First-principles data

Within r2SCAN+D3(BJ), Cd1 Cu2 S1 Sn1 Te3 (space group Cm) is found to have an energy of mixing from Cu2CdSnTe4 and Cu2CdSnS4 in the I-42m structure of 19.36 meV/atom.